| Crystal | Case | Method | Remark | Adsorption energy (negative if bound) [eV] |
|---|---|---|---|---|
| Si2H6 adsorbed on H-terminated Si(100)-(2×1) with one H per dimer atom | not dissociated, surface concentration 0.85E14 cm-2 | r2SCAN+rVV10 | not checked against measurements | -0.34 |
| EtI adsorbed on dried amorphous SiO2, with strained, exposed Si and 1.4 free OH per nm² | not dissociated, surface concentration 0.69E14 cm-2 | r2SCAN+rVV10 | this method missed its lab check; one small patch, and a learned potential made the glass; the surface is metastable, as it has a lower form | -0.64 |
| (2,4-dimethylpentadienyl)(ethylcyclopentadienyl)ruthenium adsorbed on amorphous Al2O3 with 7.2 OH per nm² | not dissociated, surface concentration 0.90E14 cm-2 | HSE06-D3//r2SCAN+rVV10 | not checked against measurements; one small patch, and a learned potential made the glass; the surface is metastable, as it has a lower form | -1.41 |
| HfF4 on β-Si3N4(0001) with 6.0 F and 6.0 NH per nm² | not dissociated, surface concentration 0.67E14 cm-2 | r2SCAN+rVV10 | not checked against measurements | -0.77 |
| SiMe3(NMe2) adsorbed on aminated monoclinic HfO2(001), with 3.8 bridging NH2 and 3.8 bridging OH per nm² | not dissociated, surface concentration 0.95E14 cm-2 | ωB97M-V//r2SCAN+rVV10 | not checked against measurements; the surface is metastable, as it has a lower form | -0.78 |